DFT results

r²SCAN gives B2ReW3 (Fmm2) (without spin polarization) a formation energy of -0.26 eV per atom.
r²SCAN predicts that LiS4 (C2) has a volume of 25.8 Å³ per atom.
DD-RSH-CAM with spin-orbit coupling predicts that AlBr6Sb (Cm) has a calculated band gap of 4.12 eV.
r2SCAN+rVV10 gives H6K2NiRu (Fm-3m) a bulk modulus of 72 GPa.
PBE predicts that rock-salt VN (Fm-3m) has a density of 6.18 g/cm³, an energy above competing phases of 196 meV/atom, a cohesive energy of 6.30 eV/atom and a states at Fermi level of 0.87 per eV per atom. Measurements on it find a density of 6.11 g/cm³ (cubic) and a cohesive energy of 6.34 eV per atom (NaCl type).
PBE predicts that Mn3Sb4 (C2/m) has a formation energy of 0.04 eV per atom.
r²SCAN predicts that Lu6NiIn2 (Immm) (no spin) has a density of 9.72 g/cm³, a cohesive energy of 4.31 eV/atom and a states at Fermi level of 0.833 per eV per atom.
r²SCAN predicts that C2CrLa (Cc) has a largest atomic moment of 2.34 μB, a magnetisation of 0.00 T, a size of the spin polarisation at Fermi level of 0.0 % and a lead of parallel spins over the best other order of -9.5 meV per magnetic atom.
HSE06 gives CdHfO6RbTa (P2_1/m) a calculated least direct gap of 4.34 eV.
r2SCAN+U predicts that GeMn2O4 (Pnma) has a largest atomic moment of 4.27 μB, a magnetisation of 0.00 T and a lead of parallel spins over the best other order of -21 meV per magnetic atom.
r2SCAN+U predicts that CrLiO4Sn (Imma) has a largest atomic moment of 2.47 μB, a magnetisation of 0.00 T and a lead of parallel spins over the best other order of -7 meV per magnetic atom.
r²SCAN gives Rh3B2 (P63/mmc) a formation energy of -0.38 eV per atom.
r²SCAN gives CsCl-type InYb a bulk modulus of 47 GPa.
r2SCAN+D4 gives (C4H8O2)(C2Cl2) (C2/m) a density of 1.49 g/cm³ and an energy above competing phases of 433 meV/atom.
PBE predicts that BrErO (R-3m) has a volume of 22.8 Å³ per atom.
G₀W₀@r2SCAN gives BaN9PSi5 (Cm) (gap: G0W0, wavelength: 589, thickness: 500) a calculated band gap by G0W0 to which the spectrum is moved of 6.02 eV.
r2SCAN+U predicts that CoF6Tl (I4/m) has a density of 4.98 g/cm³ and an energy above competing phases of 45 meV/atom.
PBE predicts that Cs3NaTe (Pm-3m) has a density of 2.21 g/cm³ and a cohesive energy of 1.66 eV/atom.
G0W0 with spin-orbit coupling predicts that Cl6Pb2Sr (P-62m) has a calculated band gap of 4.46 eV.
r²SCAN predicts that CCoMn2Zn (P4/mmm) has a magnetic moment of 1.57 μB per atom.
r²SCAN predicts that InPtYb (Pnma) has a volume of 21.8 Å³ per atom.
r2SCAN+U gives Fe2O4Pb (Ama2) a formation energy of -1.55 eV per atom.
r²SCAN predicts that spinel GeNi2O4 has a calculated band gap of 2.36 eV.
r²SCAN gives Cl2O5Sc2Sr3 (I4/mmm) a magnetic moment of 0.00 μB per atom.
r²SCAN predicts that Cs2I6Sb (Fm-3m) has a volume of 45.8 Å³ per atom.
r2SCAN+U predicts that FeK2O3 (Cmcm) has a density of 3.30 g/cm³ and an energy above competing phases of 20 meV/atom.
r2SCAN+U gives LiO2Ti (Fddd) a density of 3.95 g/cm³ and an energy above competing phases of 7 meV/atom. Measurements on LiO2Ti (Fm-3m) find a density of 3.8 g/cm³ (powder, cubic, disordered Li and Ti).
r²SCAN gives CoCsS2 (C2/c) a formation energy of -0.86 eV per atom.
r²SCAN gives CaHfF6 (Fm-3m) a calculated band gap of 8.26 eV.
r²SCAN predicts that CsCl-type AlY has a formation energy of -0.44 eV per atom.
PBE predicts that BBeIr2Y (F222) has a bulk modulus of 156 GPa.
r²SCAN predicts that BiO7Ti8 (Cmmm) (remark: the magnetic order is undecided) has a largest atomic moment of 0.29 μB, a magnetisation of 0.05 T, a size of the spin polarisation at Fermi level of 26 % and a lead of parallel spins over the best other order of 1 meV per magnetic atom.